DFT results

At the r2SCAN+rVV10 level, Rb4Li2CdTe4 in Amm2 shows a volume per atom of 37.0 Å³/atom.
At the PBEsol level, HfAg in P4/nmm shows a volume per atom of 18.8 Å³/atom.
According to r2SCAN+rVV10, NaWO3(OH)·H2O in P21 has a ρ<sub>calc</sub> of 4.86 g/cm^3 and an energy of cohesion of 4.83 eV/atom.
At the r2SCAN level, ThAs in P6<sub>3</sub>/mmc, No. 194 shows a heat of formation of -1.39 eV/atom.
According to r2SCAN, CuPtO<sub>2</sub> in C2/m, No. 12 has a maximum atomic magnetic moment μ<sub>max</sub> of 0.34 μ_B, a μ_0M_s of 0.00 T, a magnitude of the spin polarization at the Fermi level of 0.0 % and an energy of the lowest non-ferromagnetic order relative to the ferromagnetic state of -44.9 meV per magnetic atom.
At the r2SCAN+D4 level, GaTeCl in Pca2<sub>1</sub>, No. 29 shows a sliding barrier ΔE<sub>slide</sub> of 1.80 meV/Å².
At the r2SCAN level, Ca<sub>5</sub>MgTi<sub>6</sub>O<sub>18</sub> in P3, No. 143 shows a heat of formation of -3.37 eV/atom.
When Ga2S3 (Cc) is measured, the density is 3.75 g/cm³ and the cohesive energy is 3.92 eV per atom (heats of formation). According to r2SCAN+rVV10, Ga<sub>2</sub>S<sub>3</sub> in R3m, No. 160 has a ρ<sub>calc</sub> of 3.91 g/cm^3, an energy above the convex hull of competing phases of 58 meV per atom and an energy of cohesion of 3.82 eV/atom.